Calculations on chalcopyrite GaAgSe₂ (I4̄2d, tetragonal) with r2SCANh yield a net moment of 0.00 μB/atom.